DFT results

compound & space group & system & functional & remark & result \\
\hline
LiAg3 & #139 & - & DFT-LDA & - & density of states N(E) averaged over approximately E_F ± 0.4 eV 0.283 states/eV per atom \\
Al4N2PAs & #6 & - & rVV10 & - & density of states N(E) averaged over approximately E_F ± 0.4 eV 0.077 states/eV per atom \\
WMoSe2S2 & #187 & 2/2 superlattice & MACE-MPA-0+D3(BJ) (machine-learned potential) & - & atomic volume 19.2 Å³ per atom \\
In2SeS & - & 2D form, bilayer, one layer rotated by 180°, Se directly above In & PBE+D3(BJ) & doubtful & valence band maximum below the vacuum level 6.07 eV \\
YTaSiGe & #26 & 1/1 superlattice & DFT (PBEsol) & - & density of states N(E) averaged over approximately E_F ± 0.4 eV 0.333 states/eV per atom \\
Co2NiCu & #10 & - & DFT-LDA & doubtful: it includes the strain energy of another functional's geometry & formation energy per atom 0.10 eV atom⁻¹ \\
HgHfO3 & R-3c & - & DFT (PBEsol) & - & cell length a 5.575 Å; c 14.42 Å; theoretical density 10.96 g cm⁻³; mean nearest-neighbour distance 2.114 Å; mean bond length at the Hg site for 3-fold coordination 2.213 Å \\
Zr2SiGeO8 & #82 & - & SevenNet-l3i5 (machine-learned potential) & - & atomic volume 10.5 Å³ per atom \\